First-principles data

At the PET-MAD-S 1.6 (machine-learned potential) level, a (110) slab of TiNbRu2 (space group No. 225) (6.6 Å slab) shows a surface energy of 2.4 J/m2.
According to DFT-LDA, the (001) surface of ZrOS (space group P213) (11.5 Å film) (remark: doubtful: it includes the strain energy of another functional's geometry) has a surface energy of 1.6 J/m2.
At the PET-OMAD-S (machine-learned potential) level, a (010) slab of WIrO4 (space group No. 65) (10.0 Å slab) shows a surface energy of 1.0 J/m2.
According to PET-OMat-S (machine-learned potential), a (11-20) slab of HfWN2 (space group No. 187) (5.8 Å slab) has a surface energy of 1.9 J/m2.